AgZnAsS4 (I-4) / r²SCAN / density ρ 4.102 g/cm3 / mean NN distance 2.267 Å / cell parameter a 5.526 Å / c lattice constant 9.977 Å / d_avg (S site to first-shell neighbours) 2.194 Å